Simulation summary

compound; symmetry; case; method; remark; overall reaction energy per atom removed [eV]
glassy HfF4; -; reaction Hf* + 4 F* + 4 SiH4(g) → Hf vacancy + HfH4(g) + 4 SiH3F(g) at a top Hf atom (originally bonded to 6 F), periodic surface cell, 1.39 nm² in area; RPBE//r2SCAN+rVV10; "r2SCAN+rVV10 missed its lab check on which materials etch; one site of one small amorphous model"; 5.75
(111) SrF2; -; reaction Sr* + 2 F* + 2 CH3COOH(g) → Sr vacancy + Sr(CH3COO)2(g) + 2 HF(g) at a top Sr atom (originally bonded to 7 F), periodic surface cell, 1.29 nm² in area; RPBE//r2SCAN+rVV10; r2SCAN+rVV10 missed its lab check on which materials etch; 4.60
bare rutile-phase TiO2(110) slab; -; reaction Ti* + 4 iPrOH(g) → Ti vacancy holding 4 H + Ti(OiPr)4(g) at a top Ti atom (originally bonded to 5 O), periodic surface cell, 1.15 nm² in area; r2SCAN+rVV10; "this method missed its lab check on which materials etch; sensitive to the slab's thickness"; -1.12
F-terminated m-ZrO2(-111) (18.0 F nm⁻²); -; "reaction Zr* + 4 F* + 2 iPrOH(g) → Zr vacancy + ZrF2(OiPr)2(g) + 2 HF(g) at a top Zr atom (originally bonded to 6 F; already out on the surface, 6.4 Å from its lattice site), 1.33 nm² supercell with the surface rebuilt"; RPBE//r2SCAN+rVV10; "r2SCAN+rVV10 missed its lab check on which materials etch; the last uptake includes an O atom's return to its site; the surface has many rebuilt forms, and lower ones may exist; the surface is metastable, as it has a lower form"; 1.84
δ-ZnCl2(100); -; reaction Zn* + 2 Cl* + 2 SMe2(g) → Zn vacancy + ZnCl2(SMe2)2(g) at a top Zn atom (originally bonded to 4 Cl), 1.82 nm² cell; HSE06-D3(BJ)//r2SCAN+rVV10; not checked against measurements; 0.95
MgF2(110); -; reaction Mg* + 2 F* + CF3COOH(g) → Mg vacancy + MgF(CF3COO)(g) + HF(g) at a top Mg atom (originally bonded to 5 F), 1.58 nm² cell; rev-vdW-DF2//r2SCAN+rVV10; r2SCAN+rVV10 missed its lab check on which materials etch; 5.05
periodic bulk crystal of AlF3; R-3c; etch reaction AlF3(s) + 2 Htfac(g) → AlF(tfac)2(g) + 2 HF(g) (tfac = trifluoroacetylacetonate); rev-vdW-DF2//r2SCAN+rVV10; only r2SCAN+rVV10 has a lab check's verdict; 2.01
GaF3 (01-12) facet at its site of sixfold coordination; -; reaction Ga* + 3 F* + 3 Hhfac(g) → Ga vacancy + Ga(hfac)3(g) + 3 HF(g) at a top Ga atom (originally bonded to 6 F), periodic surface cell, 2.01 nm² in area; ωB97M-V//r2SCAN+rVV10; r2SCAN+rVV10 missed its lab check on which materials etch; 2.79